Cd2SnS3 (Immm, orthorhombic) was studied in DFT (PBEsol), where its transverse wave speed cT in a polycrystalline solid equals 2.348 km s⁻¹ and its θD from elastic constants equals 283.5 K.
Na2RhO2F (P-3m1, trigonal) was studied in optB88-vdW, where its lowest ω_opt(Γ) (< 0 if imaginary) equals 118.8 cm⁻¹.
Within vdW-DF, PtIrAl2 (I-4m2) is found to have a volume of 15.1 Å³/atom.
Within DFT-LDA, Ga3AlP2As2 (Pmm2) (at 1.5 GPa) is found to have a volume of 20.6 Å³/atom.
Ta2W4Mo (R-3m, rhombohedral) was studied in r2SCAN meta-GGA, where its cell length a equals 4.507 Å, its lattice constant c equals 19.53 Å, its volumetric mass density equals 17.30 g/cm^3, its mean nearest-neighbour distance equals 2.730 Å, its shortest Mo–neighbor distance in the first coordination shell equals 2.759 Å and its maximum first-shell Mo–neighbour separation r_max equals 2.759 Å.
Cd3HgS4 (Cmmm, orthorhombic) (at the lattice parameters of Mg3HgS4) was studied in HSE06 hybrid DFT, where its calculated lowest direct band-gap energy E_dir equals 0.448 eV.
ScNiAl2 (Cmcm, orthorhombic) was studied in DFT-LDA, where its volume equals 15.2 Å³/atom.
sudovikovite (PtSe2) (uniaxial strain ε = +1.5% along [11-20]) was studied in DFT-LDA (remark: doubtful: it relaxed to a cell whose proportions differ from the given one's by over 8%), where its lowest ω_opt(Γ) (< 0 if imaginary) equals 158.8 cm⁻¹.
In5PSb4 (R3m, rhombohedral) ((0001) biaxial strain, ε = -3%) was studied in r2SCAN meta-GGA, where its lowest ω_opt(Γ) (< 0 if imaginary) equals 25.85 cm⁻¹.
TaTi3C2N2 (P-6m2, hexagonal) was studied in r2SCAN meta-GGA, where its volumetric mass density equals 7.727 g/cm^3, its mean nearest-neighbour distance equals 2.144 Å, its cell length a equals 3.003 Å, its lattice constant c equals 10.36 Å and its mean distance between the titanium site and the 6 closest atoms equals 2.152 Å.
Rb2Ca2PAs (P4mm, tetragonal) was studied in PET-OMat-S (machine-learned potential), where its Voigt–Reuss–Hill shear modulus equals 11.05 GPa, its E_Hill equals 28.29 GPa, its C11 equals 44.22 GPa, its C12 equals 6.33 GPa, its C13 equals 14.44 GPa and its C33 equals 34.04 GPa.
Within rMS-RPBEl, Al8P7As (P3m1, trigonal) is found to have a calculated VBM–CBM gap of 1.96 eV.
Within DFT (PBEsol), YLuOs4Si4 (Cmmm) is found to have a mean nearest-neighbour (NN) distance of lutetium for a coordination number of 16 of 3.156 Å.
Pb2CdS2Se (P1, triclinic) was studied in MS1, where its calculated VBM–CBM gap equals 1.13 eV.
RbLaIn2Br6 (R3, rhombohedral) was studied in GW (G0W0 from HSE06), where its calculated VBM–CBM gap equals 5.18 eV.
Within PET-OMAD-S (machine-learned potential), Mg5S4Se (I4/mmm, tetragonal) is found to have a Voigt–Reuss–Hill shear modulus of 49.50 GPa, an E_Hill of 120.4 GPa, a C11 of 135.8 GPa, a C12 of 38.12 GPa, a C13 of 37.15 GPa and a C33 of 138.9 GPa.
Within DFT-LDA, ScCo3Al4 (Im-3m, cubic) is found to have a magnetic moment of 0.00 μ_B/atom.
Within DD-RSH-CAM, BaCdBiH (P3m1, trigonal) is found to have a calculated VBM–CBM gap of 0.89 eV.
Within PBEsol+DMFT, CrIr3 (Pm-3m, cubic) (uniaxial strain ε = +2% along [111]) is found to have a largest long-lived d-shell local moment in the paramagnetic state of 1.163 μ_B, a maximum instantaneous local moment of a d shell of 2.350 μ_B and a QP mass enhancement of 1.867.
Within r2SCAN meta-GGA, HgGa2S2Se2 (C2, monoclinic) (at 1 GPa) is found to have a cell length a of 7.898 Å, a b lattice parameter of 10.46 Å, a lattice constant c of 5.607 Å, a volumetric mass density of 5.573 g/cm^3, a mean nearest-neighbour distance of 2.360 Å and a maximum first-shell Ga–neighbour separation r_max of 2.409 Å.
CaZrN2 (R-3m, rhombohedral) (at 4 GPa) was studied in WC (remark: without LO-TO splitting), where its top zone-centre optical mode equals 620 cm⁻¹.
Within PET-OMat-S (machine-learned potential), CaMg2Cu3 (P4/mmm, tetragonal) is found to have a Voigt–Reuss–Hill shear modulus of 23.39 GPa, an E_Hill of 61.31 GPa, a C11 of 65.11 GPa, a C12 of 47.38 GPa, a C13 of 43.79 GPa and a C33 of 88.79 GPa.
Hf2C (P-3m1, trigonal) was studied in BEEF-vdW, where its density of states N(E) averaged over approximately EF ± 0.2 eV equals 0.692 states/eV per atom and its Fermi-surface average of vF equals 3.324 10⁵ m/s.
Within HSE06 hybrid DFT, Rb2AuH5 (I4mm, tetragonal) ((001) biaxial strain, ε = +2.4%) is found to have a lowest ω_opt(Γ) (< 0 if imaginary) of 57.94 cm⁻¹.
Within PET-OMAD-S (machine-learned potential), Y3Au2 (Cmmm) is found to have a lowest ω_opt(Γ) (< 0 if imaginary) of 38.47 cm⁻¹.
Within HSE06 hybrid DFT, In2Ge2ScGaSe6 (C2, monoclinic) is found to have a lowest ω_opt(Γ) (< 0 if imaginary) of -104.2 cm⁻¹.
Experimentally, Fe2As (P4/nmm) has a = 3.634, c = 5.985 Å (Cu2Sb type). Fe2As (P4/nmm) was studied in r2SCAN meta-GGA, where its cell length a equals 3.808 Å, its lattice constant c equals 5.782 Å, its volumetric mass density equals 7.391 g/cm^3, its mean nearest-neighbour distance equals 2.502 Å and its mean nearest-neighbour (NN) distance of arsenic for a coordination number of 9 equals 2.594 Å.
GeBi4Te7 (P-3m1, trigonal) (sheared by +4.5% between the [1-100] and [0001] axes) was studied in r2SCAN+rVV10, where its total energy per atom referenced to zero strain equals 5.371 meV atom⁻¹ and its shear stress equals 1.172 GPa.
Within AM05, RbScO2 (P63/mmc, hexagonal) (uniaxial strain ε = +2% along [1-100]) is found to have an average high-frequency dielectric constant of 4.090 and an isotropically averaged refractive index n(λ → ∞) of 2.022.
Within PET-OMAD-S (machine-learned potential), Ca2WSe5 (C2, monoclinic) is found to have a bulk modulus B0 of 24 GPa.
GaAl6As7 (R3m, rhombohedral) was studied in DFT (PBEsol) (remark: doubtful), where its static dielectric constant ε0 equals 12.1.
Within HSE06 hybrid DFT, CuGaI4 (I-4, tetragonal) is found to have a calculated VBM–CBM gap of 3.19 eV.